Computed values

RPBE gives Ag at the Σ17 (530)[001] symmetric tilt grain boundary in bcc Mo (one solute atom per 0.87 nm²) (remark: only its sign in r2SCAN was checked against measurements) an effect of solute on work of separation, per solute atom, Rice-Wang (positive = cohesion-enhancing, negative = embrittling), ground-state solute site on either fracture surface of -1.78 eV.